Q: What does HSE give for LaTiIr₂Ga (space group I-4m2, No. 119)?
A: The E_form is -0.88 eV/atom.

Q: What does HSE give for YPtAl (space group P-62m)?
A: The E_form is -1.27 eV/atom.

Q: What does GGA-PBEsol give for InGaAl₄N₃P₃ (space group Cm, No. 8)?
A: The E_form is -0.60 eV/atom.

Q: What does PET-OMat-S (machine-learned potential) give for CaYPt₄In₂ (space group P-6m2, No. 187)?
A: The E_form is -0.85 eV/atom.

Q: What does GGA-PBEsol give for SrMgPd₆ (space group P4/mmm, No. 123)?
A: The E_form is -0.37 eV/atom.

Q: What does PET-OMat-S (machine-learned potential) give for NaTlTe₂ (space group R-3m, No. 166)?
A: The E_form is -0.34 eV/atom.

As measured, VPO5 (phase not stated) has a formation enthalpy of -1658.5 kJ/mol (298 K).
Q: What does rVV10 give for vanadyl phosphate (space group P4/nmm, No. 129)?
A: The E_form is -2.36 eV/atom.

Q: What does WC give for Na₃AuTe₂ (space group R-3c, No. 167)?
A: The E_form is -0.70 eV/atom.

Q: What does r²SCAN give for Al5PAs3Sb (space group Imm2)?
A: The E_form is -0.55 eV/atom.

Q: What does LDA give for ZrSi₂C₃ (space group Imm2, No. 44)?
A: The E_form is -0.02 eV/atom.

Task: estimate the r²SCAN result for BaTiN₂ (space group P4/nmm, No. 129).
Answer: E_form -1.53 eV/atom

Task: estimate the r2SCAN+D3(BJ) result for Sn2PtS4Se2 (space group P3m1).
Answer: E_form -0.52 eV/atom

Task: estimate the r²SCAN result for barium antimonate (space group P4/mmm, No. 123).
Answer: E_form -1.85 eV/atom

Task: estimate the HSE result for Cu₂SiSe₃ (space group Imm2, No. 44) (remark: doubtful: it includes the strain energy of another functional's geometry).
Answer: E_form -0.41 eV/atom

Task: estimate the r2SCAN+rVV10 result for Mn₃ZnO₄ (space group P-43m, No. 215) (remark: not the ground state).
Answer: E_form -1.79 eV/atom

Task: estimate the GGA-PBEsol result for RhPt₅ (space group C2/m, No. 12).
Answer: E_form 0.00 eV/atom

Q: What does PET-MAD-S 1.6 (machine-learned potential) give for Li₃F₂Cl (space group P-3m1, No. 164)?
A: The E_form is -2.69 eV/atom.

Task: estimate the GGA-PBEsol result for InAl₃PAs₃ (space group P3m1, No. 156).
Answer: E_form -0.37 eV/atom

Q: What does SCAN+rVV10 give for BaHfTe₃ (space group R-3c, No. 167)?
A: The E_form is -1.23 eV/atom.

Q: What does r2SCAN+SOC give for Ge₃Si (space group Pmma, No. 51)?
A: The E_form is 0.01 eV/atom.

Q: What does r²SCAN give for Y₃PtZn₂ (space group P-3m1, No. 164)?
A: The E_form is -0.72 eV/atom.

Q: What does GGA-PBEsol give for K2Na2SeTe (space group P4mm)?
A: The E_form is -1.02 eV/atom.

Q: What does GGA-PBEsol give for ScAu4Zn3 (space group P4/mmm)?
A: The E_form is -0.41 eV/atom.

Task: estimate the BLYP result for ScTiPd4Al2 (space group P4/mmm).
Answer: E_form -0.85 eV/atom

Q: What does GGA-PBEsol give for Pb₃Sn₂Se₂Te₃ (space group R3m, No. 160)?
A: The E_form is -0.40 eV/atom.

Task: estimate the GGA-PBEsol result for MgScAlHfN₄ (space group P2/m, No. 10).
Answer: E_form -1.52 eV/atom

Q: What does SevenNet-l3i5 (machine-learned potential) give for CsK₂BiF₆ (space group R3, No. 146)?
A: The E_form is -2.73 eV/atom.

Q: What does PET-OMat-S (machine-learned potential) give for Pd₅AgSe (space group P4/mmm, No. 123)?
A: The E_form is -0.13 eV/atom.

Task: estimate the SevenNet-0 (machine-learned potential) result for CoPtNi₂ (space group P4/mmm, No. 123).
Answer: E_form -0.04 eV/atom

Task: estimate the LDA result for Al₄P₂AsSb (space group R3m, No. 160).
Answer: E_form -0.40 eV/atom

Task: estimate the GGA-PBEsol result for CuPd2Al4 (space group Cmmm).
Answer: E_form -0.58 eV/atom

In experiments on Sr2SiO4 (phase not stated), the formation enthalpy is -2304.5 kJ/mol (298 K).
Task: estimate the r2SCAN+rVV10 result for strontium orthosilicate (space group P2₁/m, No. 11).
Answer: E_form -3.28 eV/atom